Y3Cu2Ga9 (C2/m), neutral Ga vacancy (6-fold site), 28-atom cell, from the pure elements / MACE-MPA-0 (machine-learned potential) / formation enthalpy: 0.9 eV
AgBi2S3F (P21/m), (010) surface, 9.8 Å film / r2SCAN / EA: 3.6 eV
B2CNi2Sc (I4/mmm, no. 139) / LDA (remark: doubtful: it includes the strain energy of another functional's geometry) / ΔHf: -0.5 eV per atom
α-Br2Ga (0 0 1) surface, 10.0-Å-thick slab / PBEsol / surface energy σ: 0.0 J/m^2
TiW2MoAl12 (Pmm2), neutral Mo-on-W antisite (site 2 of 2), 32-atom cell / r2SCAN-L / electronic density of states near the Fermi level (within about 0.4 eV): 0.387 states/eV per atom
Zn4In4PO9 (R3m), middle pair / PBEsol+U (remark: doubtful: it includes the strain energy of another functional's geometry) / defect pairing energy (negative when pairing is favourable): 2.292 eV
Al2Mo5W (P-4m2, no. 115), point defect Mo_Al⁰, 32 atoms per supercell, pure elements as reference / SevenNet-0 (machine-learned potential) / formation enthalpy: 0.8 eV
AsCaCoFO4 (C2/c, no. 15), point defect Ca_Co⁰, 32-atom simulation cell / mTASK / total spin magnetic moment of the cell: 9 Bohr magnetons / maximum local spin moment: 2.815 Bohr magnetons
Cd4S3Te3Zn2 (Cm, no. 8) / Stillinger-Weber (force field) / isotropic shear modulus μ (Hill approximation): 26.63 GPa / Hill Young's modulus EH: 69.33 GPa / maximum zone-centre vibrational frequency of the computational cell: 413.3 cm^-1 / VRH Poisson's ratio: 0.302 / longitudinal sound velocity vl (polycrystalline): 4.159 km s⁻¹ / transverse acoustic velocity vT in polycrystalline form: 2.217 km s⁻¹
BaCuBiAs (P4/nmm), (100) surface, 6.5 Å film / PBEsol / nearest-neighbor distance averaged over all atoms: 2.779 Å / film thickness (nucleus to nucleus): 4.878 Å / shortest interatomic distance: 2.398 Å
GaZr2 (P63/mmc, no. 194), point defect Vac_Zr⁰ (14-fold site), supercell size: 36 atoms, chemical potential limit: Ga-rich / r2SCAN / formation enthalpy: 0.4 eV
C4K3N4O2Re (P-1, no. 2), point defect Vac_C⁰ (site 2 of 2), 28 atoms per supercell, pure elements as reference / AM05 (remark: doubtful: it includes the strain energy of another functional's geometry) / formation enthalpy: 1.5 eV
AlHf2Nb (Cmcm, no. 63), point defect Hf_i⁰, 32 atoms per supercell, pure elements as reference / PBEsol / formation enthalpy: 4.5 eV
ClFO3Te2 (P1, no. 1) / r2SCAN+D3(BJ) / mean atomic volume: 18 Å³/atom
TaVSi2As2 (P4mm), neutral Si vacancy, 24-atom cell, from the pure elements / HSE06 (remark: doubtful: it includes the strain energy of another functional's geometry) / formation enthalpy: 2.2 eV
CrN4Ti2Zr (R3m, no. 160) / SevenNet-0 (machine-learned potential) / isotropic shear modulus μ (Hill approximation): 79.70 GPa / Hill Young's modulus EH: 216.1 GPa / elastic stiffness c11: 370.5 GPa / elastic stiffness c12: 214.2 GPa / elastic stiffness c13: 194.8 GPa / elastic stiffness c33: 309.9 GPa
MgRh2W (1 1 0) surface (P4/mmm, no. 123), 8.1-Å-thick slab / r2SCAN+SOC / calculated band-gap energy: 0.0 eV
Sb2Se (P-3m1, no. 164), point defect Ge_Sb (site 3 of 3), 1-in-24 replacement / HSE06+D3(BJ) (remark: doubtful: it includes the strain energy of another functional's geometry) / substitution energy: 0.4 eV
Co4GaSe8 (I-4m2), S substituting for Se (4-fold site), 1 in 16 / optPBE-vdW / electronic density of states near the Fermi level (within about 0.4 eV): 0.598 states/eV per atom
BrHOSr (11-20) surface (P63mc, no. 186), 6.2-Å-thick slab / HSE06 / calculated Eg (direct): 5.353 eV
MoTe8V2W (P3m1, no. 156) / PBEsol+DMFT / maximum long-time d-shell magnetic moment in the paramagnetic phase: 0.780 Bohr magnetons / max. instantaneous d moment: 2.006 Bohr magnetons
Br2Cd (R-3m, no. 166), nanosheet, 4-layer / rVV10 / EA: 4.8 eV
AsO4Sc (P21/c, no. 14) / SevenNet-l3i5 (machine-learned potential) / θD^el: 705.6 K
Nb4W3 (0 1 0) surface (Cm, no. 8), 4.8-Å-thick slab / PET-OMAD-S (machine-learned potential) / surface energy σ: 3.1 J/m^2
Al2Cs2P2S (C2/m, no. 12) / PBEsol / calculated Eg (direct): 1.981 eV
CaHf2N4Zn (Cmcm, no. 63), point defect Li_Zn, 1-in-4 replacement / optB88-vdW (remark: doubtful: it includes the strain energy of another functional's geometry) / substitution energy: -0.5 eV
CaSi3Zn4 (P4/mmm, no. 123), point defect Zn_Si⁰ (5-fold site), 32 atoms per supercell, pure elements as reference / LDA (remark: doubtful: it includes the strain energy of another functional's geometry) / formation enthalpy: 0.2 eV
Nb9Ta7 (Pm-3m, no. 221), point defect Vac_Nb⁰ (next to 1 Nb and 7 Ta), 32-atom simulation cell / PBEsol / electronic density of states near the Fermi level (within about 0.4 eV): 1.283 states/eV per atom
Ga2SrYZn2 (11-20) surface (P-3m1, no. 164), 8.9-Å-thick slab / HISS / electronic density of states near the Fermi level (within about 0.2 eV): 0.399 states/eV per atom
LaMn2NSi (1 0 0) surface (Cmcm, no. 63), 7.6-Å-thick slab / HSE06 (remark: not the ground state) / electronic density of states near the Fermi level (within about 0.2 eV): 0.268 states/eV per atom / spin polarization ratio near the Fermi energy: 13.81 % / maximum local spin moment: 3.142 Bohr magnetons
AuLaSSrTe2 (Cmcm, no. 63), point defect K_Sr, 1-in-6 replacement / optB88-vdW (remark: doubtful: it includes the strain energy of another functional's geometry) / substitution energy: 2.2 eV
Al2C4TaTi5 (P-3m1, no. 164) / r2SCAN / cell parameter a: 3.086 Å / unit-cell parameter c: 18.64 Å